Calculated properties

A Ga atom (with a share of the trapped electrons; neighbours O at 1.88, 1.94 and 2.00 Å; nearest metal Zn at 2.42 Å; 4.23 Å from the defect) at interstitial H (charge -1; as a hydroxyl; nearest metals Zn at 2.4 Å, Zn at 2.4 Å, Zn at 2.5 Å, In at 2.8 Å and In at 2.9 Å) in amorphous indium gallium zinc oxide with an atomic ratio of In:Ga:Zn = 3:1:2 was studied in r²SCAN (remark: not checked against measurements; a learned potential made the glass; metals trap two of the electrons, and in HSE06 such forms are almost never as stable as charge +1; without the cell's charged background, about 0.2 eV higher per unit of positive charge; with the core hole its sign may differ), where its initial-state Ga 1s binding-energy shift (relative to its element's mean in the defect-free film) equals 0.02 eV and its initial-state Ga 1s binding-energy shift (relative to the same atom without the defect) equals -0.19 eV. Within r²SCAN+rVV10, wurtzite ZnO with Na on 4.17% of the cation sites and compensating vacancies on 2.08% of the O sites (stress-free, one quasi-random Zn46Na2O47 cell, single domain) (remark: this method missed its lab check) is found to have a piezoelectric constant d33 of 14.5 pm/V, a piezoelectric constant d31 of -7.0 pm/V, a piezoelectric constant d15 of -15.2 pm/V and a piezoelectric constant d33,f of a clamped film (along c) of 6.77 pm/V. Within RPBE//r²SCAN+rVV10, the reaction HF(g) → F(surface) + 1/2 H2(g) on initially unpassivated copper (111) surface with fluorine adsorbed to an areal density of 4.6 atoms/nm² (0.66 nm² cell) (remark: r2SCAN+rVV10 missed its lab check) is found to have a mean reaction energy (from zero up to this coverage) of 0.26 eV. gaseous (CH2SiH2)2 (name: 1,3-disilacyclobutane) was studied in ωB97M-V//ωB97X-D3(BJ), where its change in the cation's energy on relaxing from the neutral's geometry equals -0.60 eV. Within r²SCAN, an O atom (bonded to 4 Zn; 3.04 Å from the defect) at interstitial H (charge -1; as H on metal; nearest metals Zn at 1.7 Å, Zn at 1.9 Å, In at 2.5 Å, Zn at 2.6 Å and Zn at 2.7 Å) in amorphous indium-zinc oxide (1:5 In:Zn) (remark: such values missed their lab check; a learned potential made the glass; usually not the lowest form at this charge; the sign means little, as η is near 1) is found to have a quadrupole coupling C_Q of ¹⁷O of 2.21 MHz and a field-gradient asymmetry η of 0.97. Within scalar-relativistic LDA, a pair of neutral Cr and Pb atoms in vacuum (lowest electronic state found, classical scattering by the repulsive part of the potential, by centre-of-mass energy) (remark: not checked against measurements) is found to have a momentum-transfer cross section (at 100 eV) of 4.85 Å², a momentum-transfer cross section (at 300 eV) of 3.00 Å², a momentum-transfer cross section (at 1000 eV) of 1.64 Å² and a momentum-transfer cross section (at 3000 eV) of 0.892 Å². Within HSE06 on r²SCAN geometries, Si3Ge (P-4m2) with In on 2.08% of the Si sites (7.5×10²⁰ cm⁻³) (ordered alloy, periodic array of neutral dopants, site beside 2 Si and 2 Ge, at the undoped r2SCAN lattice, site symmetry mm2, no spin-orbit coupling) (remark: not checked against measurements) is found to have a calculated band gap of the undoped host of 0.908 eV. Within r²SCAN, substitutional C on Si sites at the (112)[1-10] symmetric tilt grain boundary of C11b-WSi₂ (substituting for Si on the boundary plane, one solute atom per 0.82 nm²) (remark: not checked against measurements; the solute relaxes over 1 Å off that site) is found to have a segregation energy from a substitutional site in bulk WSi2 (negative if bound) of -3.07 eV. a coherent epitaxial Fe film on Ru(0001) was studied in rev-vdW-DF2 (remark: the same calculation in r2SCAN+rVV10 missed its lab check on wetting), where its energy per atom to add monolayer 1 from the unstrained bulk metal (negative if it wets) equals 0.16 eV, its change in surface energy from the first monolayer, against the bulk metal equals 0.40 J/m², its binding energy per atom of the first monolayer against free atoms (positive if bound) equals 4.87 eV and its energy per atom to bury the first monolayer under the substrate's top layer equals 0.10 eV. Within PBEsol ΔSCF on r²SCAN+rVV10 geometries, an I atom (bonded to Co and Si of the surface; one of 2 alike) of reacted SiH2I2 (split into SiH2 (on Co and Si) and 2 × I (on Co and Si)) on CoSi₂(111) without adsorbates, its outer trilayer consisting of one Co plane between two Si planes (coverage 0.91 per nm²) (remark: its lab check passed, but had no case like this; other products may be lower) is found to have a core-level I 3d5/2 binding energy (from the Fermi level, calibrated to one measured line) of 619.49 eV. a 2-atom Ta cluster on bare Si(100), with buckled dimers (p(2×2)) (lowest form found, unreacted with the surface) was studied in r²SCAN+rVV10 (remark: this method missed its lab check; may include a change of the surface itself; rests on an intact structure that is metastable against reacting with the surface), where its binding energy per atom against isolated adatoms (positive if bound) equals -0.20 eV, its energy to detach one atom as an isolated adatom equals -0.40 eV, its energy per atom relative to the bulk metal equals 1.64 eV and its binding energy per atom against free atoms (positive if bound) equals 6.66 eV. An O atom (bonded to 1 In and 2 Ga; to 1 In and 3 Ga without the defect; 3.74 Å from the defect) at interstitial H (charge -1; as a hydroxyl; nearest metals Ga at 2.4 Å, Ga at 2.4 Å, Ga at 2.4 Å, Ga at 2.5 Å and Ga at 2.8 Å) in amorphous indium gallium zinc oxide with an atomic ratio of In:Ga:Zn = 1:4:1 was studied in r²SCAN (remark: such values missed their lab check; a learned potential made the glass; it may ionize in a larger cell; metals trap two of the electrons, and in HSE06 such forms are almost never as stable as charge +1), where its quadrupole coupling C_Q of ¹⁷O equals 4.29 MHz and its field-gradient asymmetry η equals 0.69. The reaction [C5H9O2]* + HfCl4 → Cl* + [C5H9O2]HfCl3 at a full inhibitor layer of pivalic acid (bound by tBuCOOH + OH* → C5H9O2* + H2O; 2.8 per nm²), less one molecule per cell, on amorphous SiO₂ with 4.1 OH per 100 Å² of surface (1.45 nm² cell, gas at 10 Pa) was studied in transition-state theory on rev-vdW-DF2//r²SCAN+rVV10 (remark: not checked against measurements; one patch of a glass that a learned potential made; the slab has a lower form; with estimated vibrations), where its log10 of the net rate per site in s⁻¹, ignoring competing reactions (150 °C) equals -6.7, its log10 of the net rate per site in s⁻¹, ignoring competing reactions (250 °C) equals -5.5 and its log10 of the net rate per site in s⁻¹, ignoring competing reactions (350 °C) equals -4.7. Sr at the In position in c-In₂O₃ (on the 8a site with 6 O neighbours at a mean 2.18 Å) was studied in r²SCAN (remark: this charge state isn't settled), where its local moment on the Sr atom (charge +2, in its PAW sphere) equals 0.00 μB. Within rev-vdW-DF2//r²SCAN+rVV10, the reaction O-H* + RuCpEt(CO)2 → O-RuEt(CO)2* + CpH (RuCpEt(CO)2 = dicarbonyl(cyclopentadienyl)(ethyl)ruthenium) on amorphous Al₂O₃ with 7.2 OH per 100 Å² of surface (1.11 nm² cell) (remark: r2SCAN+rVV10 missed its lab check on barriers; a higher saddle may lie on the way; includes a surface proton's move; one patch of a glass that a learned potential made; the slab has a lower form) is found to have an activation barrier (from the adsorbed state) of 1.33 eV. gaseous GaCl2(OtBu) (name: (tert-butoxo)dichlorogallium) was studied in B2GP-PLYP-D3(BJ)//ωB97X-D3(BJ) (remark: not checked against measurements), where its vertical ionization energy equals 10.49 eV, its adiabatic ionization energy equals 9.59 eV, its vertical electron affinity equals 0.06 eV, its adiabatic electron affinity equals 1.43 eV and its anion vertical detachment energy equals 2.95 eV. Within ωB97M-V//ωB97X-D3(BJ), the CFBrCF + F⁻ channel of DEA to gaseous C₂F₃Br (parent molecule: bromotrifluoroethylene) (remark: not checked against measurements) is found to have a thermochemical threshold energy at 0 K of 2.13 eV. heavily arsenic-doped 3C-SiC (F-43m, doping concentration 3.0×10²¹ cm⁻³, 6.25% Si-site substitution) (periodic array of neutral dopants, at the undoped r2SCAN lattice, no spin-orbit coupling) was studied in LAK on r²SCAN geometries (remark: not checked against measurements), where its Fermi level above the conduction band edge equals 0.914 eV. Within HSE06 on r²SCAN geometries, interstitial Cu in amorphous Si₄O₅N₂ (mean over cells' lowest sites) (remark: not checked against measurements; a learned potential made the glass; a charge between them is left out, as it didn't stay on the guest) is found to have a transition level above valence band (+1/-1) of 3.26 eV. Within r²SCAN, the undissociated 60° dislocation in CdTe (space group F-43m) (Burgers vector 1/2⟨110⟩, line along ⟨110⟩, glide plane (111), lowest core structure found, dipole array with cores 22 Å apart) (remark: not checked against measurements) is found to have a smallest bond angle (at the Cd core) of 58 degrees, a largest bond angle (at the Cd core) of 153 degrees, a lowest change in an atom's Voronoi volume from the bulk (at the Cd core) of -14.5 % and a highest change in an atom's Voronoi volume from the bulk (at the Cd core) of 14.6 %. Within harmonic transition-state theory on optB88-vdW//rev-vdW-DF2, the reaction Ir(EtCp)(chd)* → Ir(chd)* + (EtCp)* on Ir(111) precovered with 1.2 (EtCp) per nm² (1.61 nm² cell, chd: 1,3-cyclohexadiene) (remark: the same calculation in rev-vdW-DF2 missed its lab check on clean surfaces' barriers; any barrier to entering the layer is left out; DFT didn't follow the whole path; the saddle is mainly another motion than the bond's breaking; may be too fast, as any rise to the separated fragments isn't counted) is found to have a log10 of the reaction probability per collision from the gas (300 °C, if the layer doesn't block it) of -2.0. interstitial Al in amorphous AlN (charge +1, mean over cells' lowest sites) was studied in r²SCAN (remark: a learned potential made the glass; an electronic state is unsure), where its Bader charge of Al equals 1.92 e and its net spin moment equals 0 μB. The model's 13 Si atoms bonded to four O in the amorphous SiO2 on the channel's upper face in a stack of HfO₂/SiO₂ on Si₀.₇₅Ge₀.₂₅(001) pseudomorphically strained to Si was studied in PBEsol on HSE06 geometries (remark: atoms' shifts narrowly missed their lab check; one small model of the interface; the alloy is an ordered stand-in; the frozen core made Si's shifts 12% too large in test molecules; includes this model's interface dipole), where its mean initial-state Si 2p binding-energy shift (relative to the mean line inside the Si0.75Ge0.25) equals 1.37 eV, its lowest initial-state Si 2p binding-energy shift (relative to the mean line inside the Si0.75Ge0.25) equals 0.93 eV and its highest initial-state Si 2p binding-energy shift (relative to the mean line inside the Si0.75Ge0.25) equals 1.77 eV. polar orthorhombic (Pca21) HfO2 ((111) film at +2% biaxial strain, uniform polarization reversal through the tetragonal structure) was studied in r²SCAN+rVV10 (remark: not checked against measurements; the tetragonal structure is no minimum here, so the path may pass by others), where its switching barrier equals 68.7 meV per formula unit, its spontaneous polarization (half the charge switched along c) equals 48.6 μC/cm² and its spontaneous polarization (normal to the film) equals 27.7 μC/cm².